[LAK on r²SCAN geometries] amorphous InGaZnO4 (cooled at 3 K/ps), Zn atom (bonded to 3 O; to 4 O without the defect; 3.18 Å from the defect) at interstitial H (charge -1; as a hydroxyl; nearest metals In at 2.5 Å, In at 2.5 Å, In at 2.7 Å, Zn at 2.8 Å and Zn at 2.8 Å) (remark: such values missed their lab check; a learned potential made the glass; it may ionize in a larger cell; metals trap two of the electrons, and in HSE06 such forms are almost never as stable as charge +1; includes a lasting rearrangement of the glass): quadrupole coupling C_Q of ⁶⁷Zn = 48.1 MHz